Cd4SeS3 (space group P-43m), temperature: 300, grain: 50; DFT (r2SCAN); lattice thermal conductivity in its best direction at 300 K by the Boltzmann equation in r2SCAN: 8.83 W/(m K); mean lattice thermal conductivity with one isotope of each element at 300 K by the Boltzmann equation in r2SCAN: 9.01 W/(m K); share of the heat-carrying phonons' scattering that is by four-phonon collisions at 300 K by the Boltzmann equation in r2SCAN: 33.4 %; free path beyond which half of the heat is carried at 300 K by the Boltzmann equation in r2SCAN: 199.0 nm; lattice thermal conductivity along a at 300 K by the Boltzmann equation in r2SCAN: 8.83 W/(m K); lattice thermal conductivity along b at 300 K by the Boltzmann equation in r2SCAN: 8.83 W/(m K)
CuAu-type CuGaS2; ensemble Monte Carlo (on r2SCAN's valleys corrected by HSE06); fall of the electrons' velocity between the field of its maximum and twice that field: 15 %; maximum drift velocity of electrons: 1.62 10⁷ cm/s; field at which electrons reach 90% of their maximum velocity: 27 kV/cm; electron mobility along the field by Monte Carlo: 900 cm²/(V s); mean energy of electrons at 100 kV/cm: 0.536 eV; mean velocity of electrons over their first 50 nm at 100 kV/cm: 2.56 10⁷ cm/s
Y7ZrW4N16 (yttrium zirconium tungsten nitride) (space group Pm); DFT (r2SCAN); bulk modulus: 142 GPa
MgZn4InAlO8 (space group P21/c); DFT (r2SCAN); shear modulus: 56 GPa; Young's modulus: 149 GPa
ScZr5Be2B10 (scandium zirconium beryllium boride) (space group P2/m); DFT (r2SCAN); energy of formation: -0.90 eV per atom
(NO)(AsF6) (space group P1); r2SCAN+rVV10; net moment: 0.00 μB per atom
Cu2ZnTiS4 (copper zinc titanium sulfide) (space group I-4), (112) slab; DFT (r2SCAN); surface energy: 0.60 J/m²
Y2CS (space group P63/mmc), wavelength: 850, thickness: 600, diameter: 5, bias: 1.2, gap: HSE06, bands: hse06, electron mobility: 120; HSE06, with r2SCAN's spin-orbit correction (remark: with an input set by hand); calculated band gap in the photodiode: 0.66 eV
Zn4In15GaO4N16 (space group P1); r2SCAN+rVV10; density: 6.71 g/cm³; energy above competing phases: 28 meV/atom; cohesive energy: 3.89 eV/atom
HfOSe (space group P213); G0W0 with spin-orbit coupling; calculated band gap: 3.51 eV
MgSi4C4 (space group P-6m2); DFT (r2SCAN); volume: 10.9 Å³ per atom
MgZnSb4 (magnesium zinc antimonide) (space group F222), (010) slab; DFT (r2SCAN); surface energy: 0.32 J/m²
intermetallic Pt6AlSn (space group Fm-3m); r2SCAN, with independent particles; film's extinction coefficient k at 193 nm: 1.70; film's refractive index n at 193 nm: 2.07
LaMg7Al5 (space group Imm2), (010) surface; DFT (r2SCAN); surface energy: 0.79 J/m²
MgCdZn2Te4 (magnesium cadmium zinc telluride) (space group R3m); r2SCAN+rVV10; volume: 31.2 Å³ per atom
MnIr2Al3 (space group P-3m1); DFT (r2SCAN); largest atomic moment: 3.62 μB; magnetisation: 0.00 T; size of the spin polarisation at Fermi level: 0.00 %; lead of parallel spins over the best other order: -65 meV per magnetic atom